First-principles data

Q: What does HSE06 ΔSCF on r2SCAN+rVV10 geometries give for a Sb atom (in C2H6NSb; bonded to N, and to 2 O of the surface) of the adsorbed product of the step O-H* + O-Sb(NMe2)2* → (O)2Sb(NMe2)* + HNMe2 (earlier: Sb(NMe2)3 binds at O-H and loses NMe2 as HNMe2) on am-SiO2 with a surface OH concentration of 4.1 per nm² (adsorbate coverage of 0.69 per nm²) (remark: not checked against measurements; one small patch, and a learned potential made the glass; the surface is metastable, as it has a lower form; the product may have lower forms; less sure, as electrons probably drifted into a level that the hole pulls down)?
A: The core-level Sb 3d5/2 binding-energy shift (relative to Sb bonded to 3 N in gaseous Sb(NMe2)3) is 1.31 eV.